First-principles data

Sc_Nb in A15 Nb3Ge (space group Pm-3n) (4.17% Sc) was studied in DFT-PBEsol, where its density of states within about 0.4 eV of the Fermi level equals 1.067 states/eV per atom.

Au_Pd (next to 3 Ga, 4 Pd, 3 Sc and 1 Zr) in ScZrPd4Ga2 (space group P-6m2) (1 in 16) was studied in DFT-HSE06, where its density of states within about 0.4 eV of the Fermi level equals 0.455 states/eV per atom.

Pd7Sn8 (space group P2/m) was studied in N12, where its density of states within about 0.4 eV of the Fermi level equals 0.391 states/eV per atom.

Within DFT-PBEsol, Ag5Au3O8 (space group P-1) (remark: doubtful: it relaxed to a cell whose proportions differ from the given one's by over 8%) is found to have a density of states within about 0.4 eV of the Fermi level of 0.333 states/eV per atom and an energy of mixing from AuO and AgO in the C2/c structure of -12.13 meV/atom.

Within DFT-r2SCAN, neutral V_Sn (site 2 of 3) in Sn3Ge7Si2 (space group Cm) (36-atom cell) is found to have a density of states within about 0.4 eV of the Fermi level of 0.180 states/eV per atom.

Within DFT-r2SCAN, a neutral V interstitial in Hf3Zr3VBi2 (space group P31m) (27-atom cell) (remark: doubtful: the average over energy may be far from the value at the Fermi level itself, and can even change the other way) is found to have a density of states within about 0.4 eV of the Fermi level of 0.784 states/eV per atom.

Within SCAN, neutral V_Ni in ZrNi4Ga (space group F-43m) (24-atom cell) is found to have a density of states within about 0.4 eV of the Fermi level of 0.781 states/eV per atom.

Within DFT-PBEsol, neutral V_Cu (site 4 of 4) in Au5Cu7 (space group C2/m) (36-atom cell) is found to have a density of states within about 0.4 eV of the Fermi level of 0.301 states/eV per atom.

Within DFT (LDA), Mn substituting for Ni (site 2 of 4) in Sc3Ni7P4 (space group C2/m) (1 in 14) is found to have a density of states within about 0.4 eV of the Fermi level of 0.603 states/eV per atom, a spin polarisation near the Fermi level of 1.31 %, a net spin moment of the cell of 3.035 μB and a largest spin moment on one atom of 2.386 μB.

Within HISS, Pb_Al (14-fold site) in PtNi2Al3 (space group P4/mmm) (1 in 12) is found to have a density of states within about 0.4 eV of the Fermi level of 0.257 states/eV per atom.

Pd8GaGe2 (space group Immm) was studied in DFT-HSE06, where its density of states within about 0.4 eV of the Fermi level equals 0.252 states/eV per atom.

Within TM, In substituting for Pd in Co3Pd2 (space group P63/mmc) (6.25% In) is found to have a density of states within about 0.4 eV of the Fermi level of 0.878 states/eV per atom, a spin polarisation near the Fermi level of -63.79 %, a net spin moment of the cell of 48.38 μB and a largest spin moment on one atom of 1.997 μB.

Neutral B_i in Mn3Fe3Ge2 (space group P-6m2) (24-atom cell) was studied in DFT-r2SCAN, where its density of states within about 0.4 eV of the Fermi level equals 0.679 states/eV per atom, its spin polarisation near the Fermi level equals -30.67 %, its net spin moment of the cell equals 51.21 μB and its largest spin moment on one atom equals 3.446 μB.

Within DFT (LDA), neutral Ca_Bi in Ca5Bi3 (space group P63/mcm) (32-atom cell) is found to have a density of states within about 0.4 eV of the Fermi level of 0.422 states/eV per atom.

Within vdW-DF2, Cu2In (space group Fd-3m) (remark: doubtful) is found to have a density of states within about 0.4 eV of the Fermi level of 0.288 states/eV per atom.

A neutral Sn vacancy in Mn2AgSnSe4 (space group I-42m) (32-atom cell) was studied in DFT-r2SCAN, where its density of states within about 0.4 eV of the Fermi level equals 0.061 states/eV per atom, its net spin moment of the cell equals 0.000 μB and its largest spin moment on one atom equals 4.228 μB.

Pt_Pd in VPd12 (space group Im-3) (8.33% Pt) was studied in rev-vdW-DF2, where its density of states within about 0.4 eV of the Fermi level equals 1.244 states/eV per atom.

Within optB88-vdW, neutral O_i in MoPd9Ag2 (space group P4/mmm) (24-atom cell) is found to have a density of states within about 0.4 eV of the Fermi level of 0.813 states/eV per atom.

Neutral V_Ni (site 1 of 3) in Ca2Ni4CuGe3 (space group P-4m2) (30-atom cell) was studied in DFT-PBEsol, where its density of states within about 0.4 eV of the Fermi level equals 0.596 states/eV per atom.

Ca2NbPt3Ge4 (space group P-4m2) was studied in DFT-PBEsol, where its density of states within about 0.4 eV of the Fermi level equals 0.455 states/eV per atom.

Rh_Ir in Cu3Au-type TaIr3 (1 in 24) was studied in MS-PBEl, where its density of states within about 0.4 eV of the Fermi level equals 0.397 states/eV per atom.

Neutral V_Ni (next to 9 Ni and 2 P) in LaNi8P2 (space group C2/m) (33-atom cell) was studied in DFT-r2SCAN, where its density of states within about 0.4 eV of the Fermi level equals 0.755 states/eV per atom.

Neutral Ca_Pd in CaPdCuGa (space group R3m) (32-atom cell) was studied in DFT-PBEsol, where its density of states within about 0.4 eV of the Fermi level equals 0.465 states/eV per atom.

La9ScSn2 (space group P4/mmm) was studied in DFT-PBEsol, where its density of states within about 0.4 eV of the Fermi level equals 1.280 states/eV per atom.